Computed values

| Formula | Space group | Functional | Result |
|---|---|---|---|
| In4Se3 | R-3m | DFT-HSE06 | atomic volume 26.5 Å³ per atom |
| InZnTiHf | P4mm, No. 99 | DFT-r2SCAN | density of states within about 0.2 eV of the Fermi energy 0.926 states/eV per atom; mean Fermi velocity ⟨vF⟩ 2.704 10⁵ m/s; direction-averaged Drude plasma frequency 3.645 eV; ωp (basal plane) 4.049 eV; directionally averaged resistivity–mean free path product 12.55 10⁻¹⁶ Ω m²; (ρλ)_ab 10.58 10⁻¹⁶ Ω m² |
| BeCa3N2O | P4/mmm, No. 123 | BLYP | CBM effective mass 0.36 m0 |
| ordered RbMg0.5Cd0.5F3 | Fm-3m, No. 225 | WC | atomic volume 15.2 Å³ per atom |